Simulation summary

Q: What does DFT-LDA give for TaMg5O6 [C2/m] (remark: doubtful: a missing or small moment may come from starting with too little spin, or none)?
A: The volume per atom is 9.6 A^3/atom.

Task: estimate the r²SCAN result for ZnPtF6 [R-3] (at the lattice parameters of PtHgF6).
Answer: min. optical phonon freq. at Γ (imag. as negative) 91.47 cm^-1, average electronic part of the relative permittivity 2.881 and static refractive index n(0) averaged over directions 1.697

Q: What does PET-OMAD-S (machine-learned potential) give for ZnCdMgS3 [P63mc]?
A: The c44 is 16.74 GPa, the Poisson's ratio νH in the Hill approximation is 0.351, the polycrystalline longitudinal sound velocity is 4.895 km/s, the polycrystalline shear wave velocity is 2.343 km/s and the Debye temperature ΘD from the average sound velocity is 279.5 K.

Task: estimate the MACE-MPA-0 (machine-learned potential) result for Pd2TiLa [P4/mmm].
Answer: c44 32.14 GPa, Poisson's ratio νH in the Hill approximation 0.342, polycrystalline longitudinal sound velocity 3.910 km/s, polycrystalline shear wave velocity 1.917 km/s and Debye temperature ΘD from the average sound velocity 237.3 K

Q: What does MACE-MPA-0 (machine-learned potential) give for epsilon-SnCu3 [Pmmn] (biaxially strained by -3.6% in the (010) plane)?
A: The E(ε) − E(0) is 16.76 meV per atom and the ⟨σ∥⟩ (tension positive) is -4.767 GPa.

Q: What does r2SCAN+rVV10 give for AgSr2LiO4 [P4/mmm] (+3% [001] uniaxial strain)?
A: The volume per atom is 14.0 A^3/atom.

Task: estimate the GGA-PBEsol result for RbTlCu2I4 [I222].
Answer: me* 2.45 m0

Task: estimate the GGA-PBEsol result for Sc2Se2Te [Immm] (remark: doubtful).
Answer: me* 0.41 m0

Q: What does HSE give for B2NP [P-4m2]?
A: The bulk elastic modulus is 247 GPa.

Q: What does TASK give for Cs2GeSeTe [P21/m]?
A: The calculated minimum direct band gap is 1.753 eV.

Task: estimate the r²SCAN result for ReVS3Se [P3m1] (at the lattice parameters of WReS3Se) (remark: doubtful: the cells may be in different spin or electronic states, so their differences needn't come from the stated change).
Answer: N(E) within ~0.2 eV of EF 0.560 states/eV per atom

When Ni2GeO4 (cubic, Fd-3m) at ambient pressure is measured, the ordered moment is 2.2 μB (for Ni, 4.2 K).
Task: estimate the HSE result for Ni2GeO4 [Fd-3m] (at 16 GPa).
Answer: highest spin moment of any atom 1.723 μ_B